Simulation summary

- SrAu3Ge (space group C2/m), neutral Sr vacancy, 30-atom cell, from the pure elements: HSE06 (remark: doubtful: it includes the strain energy of another functional's geometry) formation enthalpy 3.1 eV
- CaB2H8 (space group P42/m), neutral H vacancy (site 3 of 3), 44-atom cell, from the pure elements: r2SCAN (remark: doubtful: it includes the strain energy of another functional's geometry) formation enthalpy 1.9 eV
- tetragonal Zr2Pd9Ge (space group P4/mmm, No. 123), neutral Ge-on-Pd antisite (site 2 of 4), 24-atom simulation cell, with respect to the elemental phases: HSE06 (remark: doubtful: it includes the strain energy of another functional's geometry) formation enthalpy 2.1 eV
- Ga3SiCN3 (space group Pm), neutral N-on-Ga antisite (site 1 of 3), 32-atom cell, from the pure elements: PBEsol formation enthalpy 6.3 eV
- trigonal Ti3GaCN (space group P-3m1, No. 164), neutral missing Ti atom (next to 3 N), 48-atom simulation cell, with respect to the elemental phases: LDA (remark: doubtful: it includes the strain energy of another functional's geometry) formation enthalpy 3.7 eV
- Ti8CO4 (space group P-4m2), neutral Ti vacancy (next to 3 O), 26-atom cell, from the pure elements: r2SCAN formation enthalpy 1.7 eV
- V4ZnC2S (space group P-6m2), neutral Zn vacancy, 32-atom cell, from the pure elements: BEEF-vdW formation enthalpy 2.2 eV
- tetragonal YGa5Al (space group P4/mmm, No. 123), neutral Ga self-interstitial, 28-atom simulation cell, with respect to the elemental phases: MS-PBEl (remark: doubtful: it includes the strain energy of another functional's geometry) formation enthalpy -0.4 eV
- trigonal Sn5Ge7 (space group P3m1, No. 156), neutral missing Ge atom (site 2 of 7), 36-atom simulation cell, Sn-rich chemical potentials: r2SCAN formation enthalpy 2.2 eV
- Ca2CoSn8 (space group P4/mmm), neutral Sn-on-Ca antisite, 33-atom cell, from the pure elements: PBEsol formation enthalpy 2.1 eV
- monoclinic TiPt4Pd3Si8 (space group Pm, No. 6), neutral missing Si atom (site 7 of 8), 32-atom simulation cell, with respect to the elemental phases: HSE06 (remark: doubtful: it includes the strain energy of another functional's geometry) formation enthalpy 1.4 eV
- orthorhombic InGa6As5Sb2 (space group Imm2, No. 44), neutral missing Ga atom (site 5 of 6), 28-atom simulation cell, with respect to the elemental phases: LDA (remark: doubtful: it includes the strain energy of another functional's geometry) formation enthalpy 1.9 eV
- tetragonal Ba2Ti5O9 (space group P4/mmm, No. 123), neutral missing Ti atom (6-fold site), 32-atom simulation cell, with respect to the elemental phases: PBEsol formation enthalpy 8.0 eV
- tetragonal La2Cu3Ga4Ge (space group P-4m2, No. 115), neutral missing Cu atom (4-fold site), 40-atom simulation cell, with respect to the elemental phases: r2SCAN+SOC (remark: doubtful: it includes the strain energy of another functional's geometry) formation enthalpy 0.5 eV
- VZn2Ga (space group P4/mmm), neutral Zn-on-Ga antisite, 32-atom cell, from the pure elements: r2SCAN formation enthalpy 0.2 eV
- trigonal MnNiCl6 (space group P-31m, No. 162), neutral H in an interstitial position, 24-atom simulation cell, with respect to the elemental phases: PET-OMat-S (machine-learned potential) (remark: doubtful: it includes the strain energy of another functional's geometry) formation enthalpy -0.1 eV
- hexagonal TiIrGe (space group P-62c, No. 190), neutral missing Ir atom (10-fold site), 36-atom simulation cell, with respect to the elemental phases: TM (remark: doubtful: it includes the strain energy of another functional's geometry) formation enthalpy 2.7 eV
- orthorhombic TaW3Se8 (space group Imm2, No. 44), neutral Ta-on-W antisite (site 2 of 2), 24-atom simulation cell, with respect to the elemental phases: HSE06+D3(BJ) (remark: doubtful: it includes the strain energy of another functional's geometry) formation enthalpy -1.0 eV
- monoclinic Mo2Ru3Si3Ge2 (space group P2/m, No. 10), neutral missing Ge atom, 30-atom simulation cell, with respect to the elemental phases: vdW-DF3-opt1 (remark: doubtful: it includes the strain energy of another functional's geometry) formation enthalpy 1.2 eV
- monoclinic In2Ga4PAs5 (space group Cm, No. 8), neutral missing As atom (site 2 of 5), 36-atom simulation cell, with respect to the elemental phases: PET-OMat-S (machine-learned potential) formation enthalpy 2.9 eV
- BaPdGa (space group P63/mmc), neutral Ba vacancy, 24-atom cell, from the pure elements: HSE06 (remark: doubtful: it includes the strain energy of another functional's geometry) formation enthalpy 2.5 eV
- tetragonal Nb2Pt9Au (space group P4/mmm, No. 123), neutral Pt-on-Nb antisite, 24-atom simulation cell, with respect to the elemental phases: r2SCAN+SOC (remark: doubtful: it includes the strain energy of another functional's geometry) formation enthalpy 3.2 eV
- trigonal Pt3CuAl6 (space group P3m1, No. 156), neutral Cu-on-Al antisite (site 5 of 6), 40-atom simulation cell, with respect to the elemental phases: r2SCAN formation enthalpy 1.4 eV
- BaMnPtO6 (space group P312), neutral Pt-on-Mn antisite, 54-atom cell, from the pure elements: r2SCAN+rVV10 formation enthalpy 4.4 eV